Computed values

Calculations on Ba₂BiH (barium bismuth hydride) (space group P4/nmm, no. 129) with r2SCAN with spin-orbit coupling yield a spin splitting at the top of the valence band with the r2SCAN meta-GGA of 0.000 meV, a Rashba parameter at the VBM (r2SCAN) of 0.00 eV Å, a CB-edge spin splitting Δ_c from r2SCAN of 0.000 meV, a Rashba parameter at the conduction band minimum (r2SCAN) of 0.00 eV Å and a valence-band-edge valley splitting calculated with r²SCAN of 0.000 meV.
With r2SCAN meta-GGA, we obtain for the Rb-Sr-Bi compound RbSrBi (space group R3̄m, no. 166) a crystallographic density D_x of 4.37 g/cm³ and an E_coh per atom of 2.45 eV per atom.
With r2SCAN+rVV10, we obtain for Pt₃GeBi₅ (space group P31m, no. 157) a magnetic moment per atom of 0.00 μB/atom.
With r2SCAN meta-GGA, we obtain for the Ca-Au-Pb compound Ca₂Au₂Pb (space group P4/mbm, no. 127) a magnetic moment per atom of 0.00 μB/atom.